formula  symmetry  system  functional  remark  result  measured
orthorhombic nickel carbide Ni2C  Pnnm  -  v2-sregTM  -  calculated E_gap 0.00 eV  -
CaSnO3  R-3  +0.75% shear strain between [1-100] and [11-20]  hybrid DFT (HSE06)  -  absorption edge at α = 10 μm⁻¹ 5.380 eV; reflectance at 589 nm 8.822 %; refractive index at 589 nm 1.845; imaginary refractive index (589 nm) 0.000; refractive index at 193 nm 2.200; imaginary refractive index (193 nm) 0.331  -
trigonal SrMgZn2Ga2 intermetallic  P-3m1  -  PET-OMat-S (machine-learned potential)  -  modulus of rigidity (Hill average) 22.18 GPa; E_Hill 56.90 GPa; elastic tensor component C11 89.20 GPa; elastic tensor component C12 29.42 GPa; elastic tensor component C13 25.39 GPa; elastic tensor component C33 61.05 GPa  -
Zn4Cu3  I4/mmm  -  hybrid DFT (HSE06)  doubtful: it relaxed to a cell whose proportions differ from the given one's by over 8%  V/N 13.4 Å3/atom  -
Zr2Se5S  Pm  -  rev-vdW-DF2  doubtful: the gap is so narrow that the bands may be crossed or inverted  calculated direct band gap 0.439 eV  -
monoclinic AtI7Sn4  Cm  -  DFT (LDA)  -  average electron effective mass 0.26 m₀  -
cubic manganese cobalt germanide MnCo2Ge  Fm-3m  -0.8% isotropic strain within the (001) plane  hybrid DFT (HSE06)  -  D(E) averaged from about 0.2 eV below to about 0.2 eV above E_F 0.356 states/eV per atom; spin polarization near E_F -5.68 %; maximum local spin moment 3.583 Bohr magnetons  unstrained MnCo2Ge (L21, Fm-3m): ordered moment = 3.6 μB (for Mn)
SrCdS2O8  R-3  -  DFT (r2SCAN)  doubtful  hole conductivity effective mass (directional harmonic mean) 3.120 m₀  -
Ga3Al3N4Sb2  P3m1  -  hybrid DFT (HSE06)  -  calculated E_gap 0.00 eV  -
orthorhombic strontium palladium iron antimonide SrPdFeSb2  F222  -  PET-OMat-S (machine-learned potential)  -  bulk modulus B_0 48 GPa  -
C6H8Cl6Cu2N4  P-1  -0.8% biaxial strain in the (001) plane  rVV10  not the ground state  maximum local spin moment 0.518 Bohr magnetons; energy difference ΔE with respect to the unstrained lattice 0.271 meV per atom; average in-plane normal stress (+ tensile, − compressive) -0.314 GPa  -
Cs2KSbF6  Fm-3m  -  hybrid DFT (HSE06)  -  absorption edge at α = 10 μm⁻¹ 5.437 eV; reflectance at 589 nm 4.615 %; refractive index at 589 nm 1.547; imaginary refractive index (589 nm) 0.000; refractive index at 193 nm 0.560; imaginary refractive index (193 nm) 0.624  -
NbTiSn2Se8  C2/m  -  PET-OMat-S (machine-learned potential)  without LO-TO splitting  highest Γ-point phonon frequency 244 cm-1  -
triclinic gold bismuth sulfide AuBiS  P1  -  DFT (PBEsol)  without LO-TO splitting  highest Γ-point phonon frequency 355 cm-1  -
orthorhombic cesium potassium palladium selenide CsKPdSe2  Imm2  -  DFT (LDA)  -  V/N 27.9 Å3/atom  -
tetragonal CdKNaS4Sn  I-4  -  hybrid DFT (HSE06)  -  calculated direct band gap 3.105 eV; hole conductivity effective mass (directional harmonic mean) 0.956 m₀  -